Computed values

When GaCoBiO₆ (No. 150) is calculated with r2SCAN+U+rVV10, the density ρ is 7.68 g/cm³ and the formation energy ΔEcp relative to the most competing phases is 133 meV per atom.